Simulation summary

monoclinic (P21/c) Hf0.5Zr0.5O2 with Ge on 6.25% of the cation sites (clamped to the polar phase's (111) plane at 0% biaxial strain, in its own lowest orientation, one quasi-random Hf15Zr15Ge2O64 cell) was studied in r²SCAN+rVV10 (remark: the monoclinic phase is strongly distorted), where its Bader charge of Ge (average) equals 2.52 e, its Bader charge of Hf (average) equals 2.73 e, its Bader charge of Zr (average) equals 2.69 e and its Bader charge of O (average) equals -1.35 e.
Within r²SCAN+rVV10, the antipolar Pbca phase of ZrO$_2$ with 6.25% Ge substitution on the cation sublattice (epitaxially strained to the (001) plane of the polar phase at +3% biaxial strain, in its own lowest-energy orientation, single Zr$_{30}$Ge$_2$O$_{64}$ SQS) is found to have a Bader charge of Ge (average) of 2.45 e, a Bader charge of Zr (average) of 2.69 e and a Bader charge of O (average) of -1.34 e.